Computed values

## Si(100)-(2×1), with one H on each dimer atom, etch step (*Si)2(*SiH)Si• + HBr(g) → (*Si)2(*SiH)SiBr + H(g) (the dangling bond taking Br from HBr), 1.18 nm² cell
HSE06-D3(BJ)//r2SCAN+rVV10 results
remark: its k-points omit Γ, so the gap may be too wide
lowest unoccupied energy level of the slab relative to vacuum after the reaction step and removal of any gaseous product: -3.61 eV

## (0001) face of β-Si3N4 bearing 6.0 NH2 and 6.0 NH per 100 Å², reaction N-H* + Al(OiPr)3 → N-Al(OiPr)2* + iPrOH (first ligand exchange), in-plane supercell area of 1.50 nm²
HSE06-D3(BJ)//r2SCAN+rVV10 results
slab LUMO energy relative to vacuum after the reaction step (any gaseous product removed): -0.82 eV

## dimerized Si0.5Ge0.5(100)-(2×1) with all dimer atoms singly capped by hydrogen, etch step (*Ge)(*Si)(*SiH)Ge(OH) + H2O(g) + H2O(g) → (*Ge)(*SiH)Ge(OH)2 + *SiH + H2O(g) (H2O breaking the Ge-Si back bond, with a second H2O as the proton's relay), at the reacting Ge, whose initial neighbours O, Si, Si and Ge sit at 1.81, 2.40, 2.48 and 2.45 Å, with cleavage of the 2.40 Å bond, lateral cell area 1.22 nm²
r2SCAN+rVV10 results
remark: its k-points omit Γ, so the gap may be too wide; one random arrangement of the alloy
lowest unoccupied energy level of the slab relative to vacuum after the reaction step and removal of any gaseous product: -3.42 eV

## OH-terminated α-cristobalite SiO2(101) with 4.9 OH nm⁻² as single silanols, reaction O-Ti(OtBu)3* + H2O → O-Ti(OH)(OtBu)2* + tBuOH (co-reactant's ligand exchange; following O-H* + Ti(OtBu)4 → O-Ti(OtBu)3* + tBuOH; the grafted Ti is bonded to one O of the surface), in-plane supercell area of 1.63 nm²
HSE06-D3(BJ)//r2SCAN+rVV10 results
slab LUMO energy relative to vacuum after the reaction step (any gaseous product removed): -1.80 eV